Computed values

| Formula | Case | Method | Remark | Shortest Ru-Ru bond distance [angstrom] | d_max(Ru–Ru) [angstrom] | r(Ru_surf–Si_ads) [angstrom] |
|---|---|---|---|---|---|---|
| Ru(0001), with a quarter layer of O in hcp hollows (2×2) | surface Ru atom (bonded to 9 Ru, and to Si of the adsorbate; 1.2 Å below the adsorbate-free surface's top heavy atom) beside intact adsorbed SiF2, coverage 0.99 per nm² | r²SCAN+rVV10 | a bond of the surface opens | 2.56 | 2.80 | 2.39 |